Calculated properties

We ran binary-encounter-Bethe (BEB) theory on G0W0 levels//ωB97X-D3(BJ) on gaseous La(OMe) (name: methoxolanthanum) (remark: not checked against measurements) and found that its total electron-impact ionization cross section Q_ion(50 eV) is 13.2 Å², its total electron-impact ionization cross section Q_ion(70 eV) is 12.9 Å², its total electron-impact ionization cross section Q_ion(100 eV) is 11.9 Å², its total electron-impact ionization cross section Q_ion(200 eV) is 8.96 Å², its total electron-impact ionization cross section Q_ion(500 eV) is 5.10 Å² and its total electron-impact ionization cross section Q_ion(1000 eV) is 3.05 Å².
We ran binary-encounter-Bethe (BEB) theory on G0W0 levels//ωB97X-D3(BJ) on gaseous Co(CO)(NO)(py) (name: carbonyl(nitrosyl)(pyridine)cobalt) (remark: not checked against measurements; spin-contaminated) and found that its total electron-impact ionization cross section Q_ion(50 eV) is 21.4 Å², its total electron-impact ionization cross section Q_ion(70 eV) is 23.5 Å², its total electron-impact ionization cross section Q_ion(100 eV) is 23.7 Å², its total electron-impact ionization cross section Q_ion(200 eV) is 20.2 Å², its total electron-impact ionization cross section Q_ion(500 eV) is 12.7 Å² and its total electron-impact ionization cross section Q_ion(1000 eV) is 7.92 Å².
When gaseous Ir(acac)(CO) (name: (acetylacetonato)(carbonyl)iridium) is calculated with binary-encounter-Bethe (BEB) theory on G0W0 levels//ωB97X-D3(BJ) (remark: not checked against measurements), the total electron-impact ionization cross section Q_ion(50 eV) is 25.0 Å², the total electron-impact ionization cross section Q_ion(70 eV) is 26.6 Å², the total electron-impact ionization cross section Q_ion(100 eV) is 26.2 Å², the total electron-impact ionization cross section Q_ion(200 eV) is 21.3 Å², the total electron-impact ionization cross section Q_ion(500 eV) is 12.7 Å² and the total electron-impact ionization cross section Q_ion(1000 eV) is 7.79 Å².
We ran binary-encounter-Bethe (BEB) theory on G0W0 levels//ωB97X-D3(BJ) on gaseous Zr(OH)2 (name: dihydroxozirconium) (remark: not checked against measurements; a ground state's spin is unsure) and found that its total electron-impact ionization cross section Q_ion(50 eV) is 9.92 Å², its total electron-impact ionization cross section Q_ion(70 eV) is 10.3 Å², its total electron-impact ionization cross section Q_ion(100 eV) is 10.0 Å², its total electron-impact ionization cross section Q_ion(200 eV) is 8.02 Å², its total electron-impact ionization cross section Q_ion(500 eV) is 4.79 Å² and its total electron-impact ionization cross section Q_ion(1000 eV) is 2.93 Å².
When gaseous Ti(NMe2)2 (name: bis(dimethylamido)titanium) is calculated with binary-encounter-Bethe (BEB) theory on G0W0 levels//ωB97X-D3(BJ) (remark: not checked against measurements), the total electron-impact ionization cross section Q_ion(50 eV) is 21.9 Å², the total electron-impact ionization cross section Q_ion(70 eV) is 23.0 Å², the total electron-impact ionization cross section Q_ion(100 eV) is 22.2 Å², the total electron-impact ionization cross section Q_ion(200 eV) is 17.6 Å², the total electron-impact ionization cross section Q_ion(500 eV) is 10.3 Å² and the total electron-impact ionization cross section Q_ion(1000 eV) is 6.25 Å².
We ran binary-encounter-Bethe (BEB) theory on G0W0 levels//ωB97X-D3(BJ) on gaseous AlCl2(NH3) (name: amminedichloroaluminium) (remark: not checked against measurements) and found that its total electron-impact ionization cross section Q_ion(50 eV) is 13.4 Å², its total electron-impact ionization cross section Q_ion(70 eV) is 13.6 Å², its total electron-impact ionization cross section Q_ion(100 eV) is 12.8 Å², its total electron-impact ionization cross section Q_ion(200 eV) is 9.72 Å², its total electron-impact ionization cross section Q_ion(500 eV) is 5.50 Å² and its total electron-impact ionization cross section Q_ion(1000 eV) is 3.28 Å².
When gaseous MnCp(CO)(OH2) (name: aqua(carbonyl)(cyclopentadienyl)manganese) is calculated with binary-encounter-Bethe (BEB) theory on Hartree-Fock orbitals with an ωB97M-V threshold (remark: not checked against measurements; a ground state's spin is unsure), the total electron-impact ionization cross section Q_ion(50 eV) is 17.5 Å², the total electron-impact ionization cross section Q_ion(70 eV) is 18.9 Å², the total electron-impact ionization cross section Q_ion(100 eV) is 18.8 Å², the total electron-impact ionization cross section Q_ion(200 eV) is 15.5 Å², the total electron-impact ionization cross section Q_ion(500 eV) is 9.45 Å² and the total electron-impact ionization cross section Q_ion(1000 eV) is 5.83 Å².
We ran binary-encounter-Bethe (BEB) theory on Hartree-Fock orbitals with an ωB97M-V threshold on gaseous Ge(hmds)2 (name: bis(bis(trimethylsilyl)amido)germanium) (remark: not checked against measurements) and found that its total electron-impact ionization cross section Q_ion(50 eV) is 50.5 Å², its total electron-impact ionization cross section Q_ion(70 eV) is 53.2 Å², its total electron-impact ionization cross section Q_ion(100 eV) is 51.3 Å², its total electron-impact ionization cross section Q_ion(200 eV) is 40.0 Å², its total electron-impact ionization cross section Q_ion(500 eV) is 23.1 Å² and its total electron-impact ionization cross section Q_ion(1000 eV) is 13.9 Å².
We ran binary-encounter-Bethe (BEB) theory on G0W0 levels//ωB97X-D3(BJ) on gaseous Fe(chd)(CO)3 (name: tricarbonyl(1,3-cyclohexadiene)iron) (remark: not checked against measurements) and found that its total electron-impact ionization cross section Q_ion(50 eV) is 25.5 Å², its total electron-impact ionization cross section Q_ion(70 eV) is 27.8 Å², its total electron-impact ionization cross section Q_ion(100 eV) is 27.9 Å², its total electron-impact ionization cross section Q_ion(200 eV) is 23.4 Å², its total electron-impact ionization cross section Q_ion(500 eV) is 14.4 Å² and its total electron-impact ionization cross section Q_ion(1000 eV) is 8.92 Å².
When gaseous PdCp2 (name: bis(cyclopentadienyl)palladium) is calculated with binary-encounter-Bethe (BEB) theory on G0W0 levels//ωB97X-D3(BJ) (remark: not checked against measurements; a ground state's spin is unsure), the total electron-impact ionization cross section Q_ion(50 eV) is 30.9 Å², the total electron-impact ionization cross section Q_ion(70 eV) is 32.2 Å², the total electron-impact ionization cross section Q_ion(100 eV) is 31.2 Å², the total electron-impact ionization cross section Q_ion(200 eV) is 24.7 Å², the total electron-impact ionization cross section Q_ion(500 eV) is 14.5 Å² and the total electron-impact ionization cross section Q_ion(1000 eV) is 8.82 Å².
When gaseous MnCp(CO)(NCMe) (name: (acetonitrile)(carbonyl)(cyclopentadienyl)manganese) is calculated with binary-encounter-Bethe (BEB) theory on Hartree-Fock orbitals with an ωB97M-V threshold (remark: not checked against measurements; a ground state's spin is unsure), the total electron-impact ionization cross section Q_ion(50 eV) is 20.9 Å², the total electron-impact ionization cross section Q_ion(70 eV) is 22.6 Å², the total electron-impact ionization cross section Q_ion(100 eV) is 22.5 Å², the total electron-impact ionization cross section Q_ion(200 eV) is 18.6 Å², the total electron-impact ionization cross section Q_ion(500 eV) is 11.3 Å² and the total electron-impact ionization cross section Q_ion(1000 eV) is 6.96 Å².
When gaseous Ru(dmpd)2 (name: bis(2,4-dimethylpentadienyl)ruthenium) is calculated with binary-encounter-Bethe (BEB) theory on G0W0 levels//ωB97X-D3(BJ) (remark: not checked against measurements), the total electron-impact ionization cross section Q_ion(50 eV) is 44.7 Å², the total electron-impact ionization cross section Q_ion(70 eV) is 46.6 Å², the total electron-impact ionization cross section Q_ion(100 eV) is 44.9 Å², the total electron-impact ionization cross section Q_ion(200 eV) is 35.1 Å², the total electron-impact ionization cross section Q_ion(500 eV) is 20.4 Å² and the total electron-impact ionization cross section Q_ion(1000 eV) is 12.3 Å².